Simulation summary

amorphous SiO2 with 4.1 F per nm², with adsorbed AlCl3, associative (non-dissociative) adsorption at 0.69 nm⁻² by ωB97M-V//r²SCAN+rVV10 (remark: not checked against measurements; one small patch, and a learned potential made the glass; the surface is metastable, as it has a lower form) => adsorption energy E_ads, with ½ E(Al2Cl6) as the adsorbate reference -0.20 eV
decomposition of surface-bound Si2H6 to surface-bound SiH3SiH2 and H on Ru(0001) with 5.9 coadsorbed O atoms per nm², 1.02 nm² of surface per periodic cell by r²SCAN+rVV10//rev-vdW-DF2 (remark: the same calculation in rev-vdW-DF2 missed its lab check on clean surfaces' barriers; an adsorbate has partly split) => reverse reaction barrier with respect to separately adsorbed products 0.03 eV
NEt3 adsorbed on amorphous Si2N2O with 1.7 NH2, 3.4 OH and 3.4 NH per nm², associative (non-dissociative) adsorption at 0.85 nm⁻² by rev-vdW-DF2//r²SCAN+rVV10 (remark: not checked against measurements; one small patch, and a learned potential made the glass; the surface is metastable, as it has a lower form) => adsorption energy (negative if bound) -0.77 eV
wurtzite AlN [P63mc], Ge on N's site, net spin 1 μB at charge 0 and 0 μB at charge -1 by DD-r²SCAN (remark: such values missed their lab check) => vertical emission energy for radiative electron capture at charge state 0 2.43 eV, vertical electron photoionization energy of the defect in charge state -1 3.90 eV, photon energy of vertical emission on hole capture at charge -1, if radiative 2.75 eV, vertical photoionisation energy for hole release from charge state 0 4.22 eV
EtOH adsorbed on hydroxylated monoclinic HfO2(001), with 7.6 bridging OH per nm², associative (non-dissociative) adsorption at 0.95 nm⁻² by rev-vdW-DF2//r²SCAN+rVV10 (remark: not checked against measurements) => adsorption energy (negative if bound) -1.04 eV
In–Sb oxidation by Br2(aq) in InSb modeled as the InCl2(H2O)-SbH2 cluster, 3 additional explicit water molecules, 1 M etchant, single-step oxidation by LC-ωPBE-D3(BJ)/SMD//B3LYP-D4 (remark: this method missed its lab check; includes the metal's uptake of water; the metal may hold too few waters) => Gibbs energy change ΔG for forming the prereaction complex from the separated reactants at 25 °C 46.6 kJ mol⁻¹, Gibbs free energy change from the separated reactants to the product complex at 25 °C -240.9 kJ mol⁻¹
a-Al2O3/a-InGaZn4O7 interface with a nearby oxygen vacancy, 6.7 Å into the amorphous InGaZn4O7 from interface 2, total charge +1, reaction: H in the O vacancy → the vacancy + H on a nearby anion by HISS (remark: one path at one site in one model; the products have a lower arrangement; not checked against measurements) => activation energy of the reverse reaction 1.77 eV, ΔE = E_final − E_initial -0.02 eV
formation of AlCl* and CH3CH(CH2)CH3* from Al(CH3CH(CH2)CH3)Cl* on the Al3Ta(110) surface terminated by aluminum by optB88-vdW//rev-vdW-DF2 (remark: this method puts whole depositions too far uphill) => reaction energy for separately adsorbed reactants and products 0.64 eV
Zn adatom on Ir(111) precovered with 15.5 Zn atoms per nm², 1.03 nm² of surface per periodic cell by rev-vdW-DF2 => shortest bond from adsorbate Zn to surface Zn 2.59 Å
reduced-density amorphous InGaZnO4 (ρ = 5.24 g cm⁻³), In atom (bonded to 5 O at 2.01 to 2.48 Å), pristine structure from quench run 6 by HSE06 on r²SCAN geometries (remark: such values missed their lab check, which had only other elements; a learned potential made the glass) => ¹¹⁵In quadrupole coupling C_Q (eQV_zz/h) 404 MHz
(2×1)-reconstructed Si(100) carrying one F on every dimer atom, etch step (*Si)2(*SiF)Si• + F2(g) → (*Si)2(*SiF)SiF + F(g) (the dangling bond taking F from F2), simulation cell with a 1.18 nm² cross-section parallel to the surface by HSE06-D3(BJ)//r²SCAN+rVV10 (remark: this method missed its lab check on barriers; no saddle was found; other bonds change too; semilocal DFT tends to lower or remove radicals' barriers; the path was followed in a higher electronic state) => highest overall barrier between any state and a later state, with the desorption step counted 3.48 eV
SiMe2(NMe2)2 adsorbed on a free monolayer of MoS2, associative (non-dissociative) adsorption at 0.72 nm⁻² by RPBE-D3//r²SCAN+rVV10 (remark: not checked against measurements) => adsorption energy (negative if bound) -0.61 eV
bare α-Al2O3(0001), F atom (in CF; bonded to C) of reacted CF2 (split into CF (on Al and O) and F (on Al)), coverage 0.73 per nm² by HSE06 ΔSCF on r²SCAN+rVV10 geometries (remark: its lab check passed, but had no case like this; other products may be lower) => binding energy E_b of the fluorine 1s level with respect to the vacuum level of the surface without adsorbates (calibrated to one measured line) 692.72 eV
TiRuP [P-62m], structure optimized with r2SCAN by HSE06 + Boltzmann transport with a constant mean free path (remark: the same calculation in r2SCAN missed its lab check; so anisotropic that a polycrystal's value can lie far from the mean) => effective carrier density derived from the magnitude of the averaged Hall coefficient at 295 K 1.13 ×10²² cm⁻³, μ_H/λ at 295 K (mean free path λ in nm) 2.71 cm²/Vs
gas-phase ion-pair formation e⁻ + AlMe2(GeH3) → AlMe2⁺ + GeH3⁻ + e⁻ by B2GP-PLYP-D3(BJ)//ωB97X-D3(BJ) (remark: not checked against measurements) => thermochemical threshold at 0 K 7.57 eV
gaseous MoCp2(OH)2⁺, doublet, cation of: bis(cyclopentadienyl)dihydroxomolybdenum by ωB97X-D3(BJ) => highest Hirshfeld spin population on one cyclopentadienyl ligand 0.03, Hirshfeld spin population on each OH ligand 0.08
MoP [P-6m2], free-standing 0.65 nm thick (11-20) film, 4 atomic layers, 300 K, current along [1-100] by PBEsol + non-self-consistent spin-orbit coupling on rescaled r²SCAN geometries (remark: not checked against measurements) => ballistic electrical conductance per unit width with a rigid -0.2 eV shift of the Fermi level 4.77 G₀/nm, ballistic electrical conductance per unit width with a rigid -0.1 eV shift of the Fermi level 3.61 G₀/nm, ballistic electrical conductance per unit width with a rigid +0.1 eV shift of the Fermi level 3.11 G₀/nm, ballistic electrical conductance per unit width with a rigid +0.2 eV shift of the Fermi level 3.81 G₀/nm
β-Si3N4 (0001) facet functionalized with NH2 at 6.0/nm² and NH at 6.0/nm², C atom (bonded to 3 H and C; one of 3 alike) of intact adsorbed GaEt3, coverage = 0.67/nm2 by r²SCAN ΔSCF on r²SCAN+rVV10 geometries (remark: not checked against measurements) => C 1s chemical shift ΔE_b against C with 3 H and one C as neighbours in triethylgallium vapour -1.88 eV, initial-state part of the C 1s shift (relative to C bonded to 3 H and C in gaseous GaEt3) -0.94 eV, final-state (screening) part of the C 1s shift (relative to C bonded to 3 H and C in gaseous GaEt3) -0.94 eV
wurtzite GaN co-doped with Mg (8.33% of cation sites) and Hf (8.33% of cation sites), (0001) film, 0% biaxial strain, one Ga40Mg4Hf4N48 SQS by r²SCAN+rVV10 => crystal volume per cation-sublattice site 23.42 Å³, c/a axial ratio 1.607, u_avg (wurtzite internal parameter) 0.3806, average in-plane stress (positive = tensile, negative = compressive) 0.0 GPa
Si(001)–Si4O5N2 interface, Si atom (bonded to 1 O at 1.62 Å, 1 N at 1.84 Å and 2 Si at 2.36 to 2.41 Å; 2.3 Å from the defect's centre; 0.7 Å into the Si from the interface) at interstitial H (charge +1; at the interface) in a stack by PBEsol ΔSCF on HSE06 geometries (remark: atoms' shifts narrowly missed their lab check; one small model of the interface; the frozen core made Si's shifts 12% too large in test molecules) => BE(Si 2p) − mean BE(Si 2p inside defect-free Si) 2.07 eV, initial-state Si 2p CLS vs. the mean line of the defect-free Si interior 1.60 eV, Si 2p final-state shift, referenced to the mean peak position in the interior of the pristine Si 0.47 eV
bixbyite indium oxide, Pd replacing In (Pd_In), In site with S6 symmetry, charge state +1, free-carrier scattering neglected, defect concentration 1 × 10²⁰ cm⁻³ by HSE06 (partly with r²SCAN force constants) + T-matrix and Boltzmann transport (remark: the same calculation in r2SCAN missed its lab check on dopants that give free carriers; the defect's scattering is probably a little low) => κ_lat at 300 K with the defect modeled as a pure force-constant perturbation 12.2 W m⁻¹ K⁻¹
the aqueous cleavage of the Si-N bond of Si(NHSiH3)(OH)2-NHSiH3 (a cluster model of silicon nitride) by HF, 3 further explicit waters, etchant at 1 mol/L, associative path by PBE0-D3(BJ)/SMD//B3LYP-D4 (remark: this method missed its lab check; the change with temperature is unreliable; another path, with a much lower barrier, may be taken instead; ωB97M-V's Si-N barriers are far below those from measured etch rates) => decadic logarithm of the Eyring–Polanyi rate per bond in s⁻¹ at 80 °C with etchant at 1 mol dm⁻³ 3.1
H-saturated Si0.5Ge0.5(100)-(2×1) with one H per dimerized surface atom, band of the bend of GeH bonded to Ge and two Si (2 modes per cell) at the reacting site after the step Si-H* + Hf(NMe2)4 → Si-Hf(NMe2)3* + HNMe2, cell covering 1.2 square nanometres by r²SCAN+rVV10 (remark: one random arrangement of the alloy; the product may have lower forms) => mean harmonic wavenumber weighted by IR intensity 560 cm⁻¹, harmonic wavenumber after deuteration (H → D) 402 cm⁻¹
molybdenum disilicide (MoSi2) [I4/mmm], Ge replacing Mo (Ge_Mo) by PBEsol on r²SCAN geometries (remark: not checked against measurements; may not be converged with the cell's size) => solution energy of Ge relative to bulk Ge and bulk Mo 5.51 eV